First-principles data

the reaction Ni(CH2CHCH2)2* + H* → Ni(CH2CHCH2)* + CH3CHCH2* on Ni/Si-terminated NiSi(111) precovered with 2.6 H per nm², 1.16 nm² cell by rev-vdW-DF2 (remark: the layer rearranges into a higher form than its reference, and a lower one may exist) => Ni–C distance in the transition state, breaking bond 2.18 Å, C–H distance in the transition state, forming bond 1.85 Å, magnitude of the TS imaginary frequency with the slab atoms held fixed 646 cm-1, net Bader charge of the adsorbate at the transition state -1.04 e, zero-point energy correction to the forward activation energy -0.09 eV